Calculated properties

When Zr6FeTe2 (P-62m) (+1.5% biaxial strain in the (0001) plane) is calculated with PBEsol, the DOS near EF (about ±0.2 eV) is 0.757 states/eV per atom. We ran LDA on PdNi (Pm-3m) and found that its DOS near EF (about ±0.2 eV) is 1.690 states/eV per atom, its mean carrier speed at the Fermi energy is 2.662 10⁵ m/s, its spin polarization near the Fermi level is -34.01 % and its maximum local spin moment is 0.546 Bohr magnetons. We ran PBE+D4 on NaGaOTe (R3m) (at 2 GPa) and found that its DOS near EF (about ±0.2 eV) is 0.567 states/eV per atom. We ran PBE on CoCuSi2 (Pmn21) and found that its DOS near EF (about ±0.2 eV) is 0.399 states/eV per atom. We ran PW91 on AlZr2Mn (Fm-3m, cubic) and found that its DOS near EF (about ±0.2 eV) is 0.496 states/eV per atom, its mean carrier speed at the Fermi energy is 2.433 10⁵ m/s and its maximum local spin moment is 0.000 Bohr magnetons. When PtTiZr2Si4 (Pm, monoclinic) (biaxially strained by +2% in the (001) plane, cell otherwise fixed) is calculated with PBE, the DOS near EF (about ±0.2 eV) is 0.536 states/eV per atom, the elastic strain energy is 11.84 meV atom⁻¹ and the direction-averaged in-plane stress σip (positive for tension) is 5.426 GPa. We ran PBEsol on RuNiGe2 (P4/mmm) and found that its DOS near EF (about ±0.2 eV) is 0.500 states/eV per atom, its mean carrier speed at the Fermi energy is 4.288 10⁵ m/s, its direction-averaged ωp is 5.309 eV, its free-carrier plasma energy in the ab plane is 5.656 eV, its ωp ∥ c is 4.536 eV and its orientationally averaged ρλ figure of merit is 10.87 10⁻¹⁶ Ω m². We ran PW91 on NbRuO4 (Cmmm, orthorhombic) and found that its DOS near EF (about ±0.2 eV) is 0.606 states/eV per atom, its spin polarization near the Fermi level is -45.77 % and its maximum local spin moment is 0.770 Bohr magnetons. We ran PBEsol+SOC on Si2CGe (Pmm2) (+2.25% shear strain between [100] and [001]) and found that its DOS near EF (about ±0.2 eV) is 0.143 states/eV per atom. We ran r2SCAN on C15 Pd2Sr (constrained to the SrRh2 lattice) and found that its DOS near EF (about ±0.2 eV) is 0.366 states/eV per atom. We ran RPBE+SOC on TaGe (F-43m, cubic) and found that its DOS near EF (about ±0.2 eV) is 0.824 states/eV per atom and its mean carrier speed at the Fermi energy is 3.642 10⁵ m/s. When SnNiCo (P3m1, trigonal) is calculated with rSCAN, the DOS near EF (about ±0.2 eV) is 0.552 states/eV per atom, the spin polarization near the Fermi level is -29.63 % and the maximum local spin moment is 1.339 Bohr magnetons.